Calculated properties

compound & system & theory & remark & result \\
\hline
hydroxylated wurtzite ZnO(0001), with 5.6 bridging OH per nm² & reaction Hf(NMe2)4 → Hf(NMe2)3* + NMe2* (Hf(NMe2)4 = tetrakis(dimethylamido)hafnium) at a full inhibitor layer of (dimethylamino)trimethylsilane (bound by SiMe3(NMe2) + H* → SiC3H9* + C2H7N; 2.8 per nm²), 1.44 nm² cell & r2SCAN+rVV10 & not checked against measurements; in the adsorbed product the ligand only bridges to the surface; the polar slab has an unscreened field & E(adsorbed products) − E(separated reactants) 0.66 eV \\
bare W(110) & reaction MoCl5 → MoCl4* + Cl* at a full inhibitor layer of aniline (bound by aniline → C6H6N* + ½ H2; 2.7 per nm²), 1.48 nm² cell, gas at 10 Pa & transition-state theory on rev-vdW-DF2//r2SCAN+rVV10 & not checked against measurements; from a constrained structure, not a true saddle; its electronic state is in doubt; other bonds change too; the inhibitors move aside, over an unknown barrier; with estimated vibrations & log10(k_−1/s⁻¹) for the reverse step at 400 °C 12.3 \\
hydroxylated hexagonal La2O3(0001), with 10.0 OH per nm² & bis(ethylcyclopentadienyl)ruthenium adsorbed on a full inhibitor layer of butanethiol (bound by BuSH + OH* → C4H9S* + H2O; 5.8 per nm²), 1.20 nm² cell & rev-vdW-DF2//r2SCAN+rVV10 & not checked against measurements; crowded by its periodic images; the slab has a lower form; the surface has many forms, and lower ones may exist & ΔE_ads for the molecularly adsorbed state (negative = stable) -0.50 eV \\
bare Cu(111) surface & reaction [C4H9S]* + SiH(NMe2)3 → NMe2* + [C4H9S]SiH(NMe2)2 (SiH(NMe2)3 = tris(dimethylamino)silane) at a full inhibitor layer of butanethiol (bound by BuSH → C4H9S* + ½ H2; 6.1 per nm²), 1.48 nm² cell, gas at 10 Pa & transition-state theory on rev-vdW-DF2//r2SCAN+rVV10 & not checked against measurements; a surface atom is drawn up, over an unknown barrier; an inhibitor lifts off the surface, over an unknown barrier; from a constrained structure, not a true saddle; with estimated vibrations & base-10 logarithm of the unimolecular rate constant from the adsorbed state in s⁻¹ at 250 °C -34.4 \\
bare Ru(0001) surface & reaction Ru(EtCp)2 → C14H17Ru* + H* (by C-H scission; Ru(EtCp)2 = bis(ethylcyclopentadienyl)ruthenium) at a full inhibitor layer of (dimethylamino)dimethyl(3,3,3-trifluoropropyl)silane (bound by SiMe2(C2H4CF3)(NMe2) → SiC7H15NF3* + ½ H2; 1.9 per nm²), less one molecule per cell,, 1.57 nm² cell, gas at 10 Pa & transition-state theory on optB88-vdW//r2SCAN+rVV10 & not checked against measurements; an unconfirmed saddle; with estimated vibrations & Arrhenius activation energy of the surface reaction starting from the adsorbed state at 250 °C 0.69 eV; base-10 logarithm of the unimolecular rate constant from the adsorbed state in s⁻¹ at 250 °C 6.5; log10(k_−1/s⁻¹) for the reverse step at 250 °C 10.1; log10 γ (γ = reaction probability per collision) at 250 °C 0.0 \\
pristine TiN(100) & reaction Mo(CO)6 → Mo(CO)5* + CO* at a full inhibitor layer of benzenethiol (bound by PhSH → C6H5S* + ½ H2; 2.8 per nm²), 1.78 nm² cell & rev-vdW-DF2//r2SCAN+rVV10 & not checked against measurements; the inhibitors move aside, over an unknown barrier & E(adsorbed products) − E(separated reactants) 0.28 eV \\
amorphous HfO2 with 6.7 F per nm² & reaction Mo(CO)6 → Mo(CO)5* + CO, 1.19 nm² cell, gas at 10 Pa & transition-state theory on ωB97M-V//r2SCAN+rVV10 & r2SCAN+rVV10 missed its lab check on sticking probabilities; includes a rearrangement of the surface; one patch of a glass that a learned potential made; the slab has a lower form & Arrhenius activation energy of the surface reaction starting from the adsorbed state at 250 °C 1.47 eV; base-10 logarithm of the unimolecular rate constant from the adsorbed state in s⁻¹ at 250 °C -1.2 \\
a-SiO2 slab with 4.1 surface OH per nm² & MoO2Cl2 adsorbed on a full inhibitor layer of (dimethylamino)dimethyl(octyl)silane (bound by SiMe2(nOct)(NMe2) + H* → SiC10H23* + C2H7N; 2.8 per nm²), less one molecule per cell,, 1.45 nm² cell & transition-state theory on optB88-vdW//r2SCAN+rVV10 & not checked against measurements; one patch of a glass that a learned potential made; the reference layer relaxed to a lower form; the slab has a lower form; with estimated vibrations & log10 of the molecular desorption rate constant in s⁻¹ at 250 °C 11.2; log10 of the molecular desorption rate constant in s⁻¹ at 400 °C 12.8 \\
a-WO3 with 4.1 OH/nm² (W native oxide model) & reaction O-H* + MoO2Cl2 → O-MoO2Cl* + HCl at a full inhibitor layer of trimethoxy(propyl)silane (bound by Si(nPr)(OMe)3 + H* → SiC5H13O2* + CH4O; 2.0 per nm²), 1.46 nm² cell, gas at 10 Pa & transition-state theory on r2SCAN+rVV10 & not checked against measurements; a product has no bond to the surface, and might desorb; a surface atom is drawn up, over an unknown barrier; from a constrained structure, not a true saddle; one patch of a glass that a learned potential made; the separated products may be too high; with estimated vibrations & log10(net TOF / s⁻¹) at 250 °C, without competing reactions -4.9; log10(net TOF / s⁻¹) at 400 °C, without competing reactions -4.0; log10(net TOF / s⁻¹) at 550 °C, without competing reactions -3.4 \\
bare cubic-phase TaN(100) with a distortion & inhibitor layer of (dimethylamino)trimethylsilane (bound by SiMe3(NMe2) → SiC5H14N* + ½ H2), 1.54 nm² cell & rev-vdW-DF2//r2SCAN+rVV10 & r2SCAN+rVV10 missed its lab check on layers' densities and losses; its electronic state is in doubt & reaction energy per additional molecule on increasing the coverage from 0 to 0.6 nm⁻² -1.69 eV \\
a-Si2N2O with mixed termination (1.7 NH2 + 3.4 OH + 3.4 NH per nm²) & reaction N-H* + Hf(MeCp)2Me(OMe) → N-Hf(MeCp)2Me* + MeOH (Hf(MeCp)2Me(OMe) = methoxo(methyl)bis(methylcyclopentadienyl)hafnium), 1.18 nm² cell, gas at 10 Pa & transition-state theory on r2SCAN+rVV10 & this method missed its lab check on sticking probabilities; its edge-sharing tetrahedra may be unusually reactive; one patch of a glass that a learned potential made; the slab has a lower form; with estimated vibrations & log10(net TOF / s⁻¹) at 150 °C, without competing reactions -5.9; log10(net TOF / s⁻¹) at 250 °C, without competing reactions -5.5; log10(net TOF / s⁻¹) at 350 °C, without competing reactions -5.2; log10(net TOF / s⁻¹) at 450 °C, without competing reactions -5.0 \\
Cu2O(100) with 5.6 bridging OH per nm² (a model of copper's native oxide), carrying the product of Ru(C6H6)(chd) → C12H13Ru* + H* (by C-H scission, and then H2O leaves to the gas, taking the surface's OH with it) & reaction Ru(chd)(C6H5)* + H2 → Ru(C6H5)(H2)* + chd (with the co-reactant's H-H bond parted), 1.43 nm² cell & HSE06-D3(BJ)//r2SCAN+rVV10 & not checked against measurements; the precursor's own reaction is doubtful & E(adsorbed products) − E(separated reactants) 0.41 eV; reaction energy from the separated reactants to the separated products 1.26 eV; gaseous product desorption energy 0.86 eV \\